First-principles data

When an In atom (with a share of the trapped electrons; neighbours O at 2.10, 2.20, 2.20 and 2.41 Å; nearest metal Zn at 2.58 Å; 4.55 Å from the defect) at interstitial H (charge -1; as a hydroxyl; nearest metals Zn at 2.4 Å, Zn at 2.5 Å, Zn at 2.7 Å, In at 3.2 Å and Ga at 3.3 Å) in amorphous InGaZnO4 of low density (5.53 g/cm³) is calculated with HSE06 ΔSCF on r2SCAN geometries (remark: not checked against measurements; a learned potential made the glass; it may ionize in a larger cell; metals trap two of the electrons, and in HSE06 such forms are almost never as stable as charge +1; includes a lasting rearrangement of the glass; without the cell's charged background, about 0.2 eV higher per unit of positive charge), the EB(In 3d) − ⟨EB(In 3d, defect-free film)⟩ is -0.73 eV.